Calculations on a W atom (bonded to 1 O at 1.95 Å, 1 N at 2.08 Å and 6 W at 2.72 to 3.32 Å; bonded to the added N; in the electrode's outer plane that the polarization points away from) at N on O's site (1.3 Å outside the electrode's outer plane that the polarization points away from) in a stack of o-phase Hf₀.₅Zr₀.₅O₂ with W(001) top and bottom electrodes and 6.0 added O per nm² with DFT-r2SCAN (remark: one small model of the interface; the stack has a lower, rebuilt form) yield a tungsten net charge from Bader partitioning of the ground-state density of 0.91 e.
With r2SCAN on r2SCAN+rVV10 geometries, we obtain for a W atom (bonded to 6 F) of intact adsorbed WF6 on HfO₂(1̄11) (monoclinic, fluorinated, F coverage 18.3 nm⁻²) (coverage = 0.76/nm2) (remark: the surface is metastable, as it has a lower form; a bond of the surface opens) an atoms-in-molecules (AIM) charge on W in the ground state of 3.43 e.
With r2SCAN on r2SCAN+rVV10 geometries, we obtain for a W atom (in F5W; bonded to 5 F, and to 2 N of the surface) of reacted WF6 (split into F5H2NW (with NH2 from the slab, on N) and F (on Al)) on AlN(101̄0) with one NH₂ on each surface Al atom and one H on each surface N atom (coverage = 1.08/nm2) (remark: other products may be lower) an atoms-in-molecules (AIM) charge on W in the ground state of 3.19 e.
With r2SCAN on r2SCAN+rVV10 geometries, we obtain for a surface W atom (bonded to 10 W, and to Cl and Ti of the adsorbate; 0.1 Å above the adsorbate-free surface's top heavy atom; one of 2 alike) beside the adsorbed product of the step TiCl2* → TiCl* + Cl* (earlier: TiCl4 dissociates at its bond to Cl, then the fragment gives Cl to the face) on adsorbate-free W (110) facet (coverage = 0.88/nm2) (remark: the product may have lower forms) an atoms-in-molecules (AIM) charge on W in the ground state of 0.10 e and an atoms-in-molecules (AIM) charge on W with the core vacancy present and its charge counted of -0.50 e.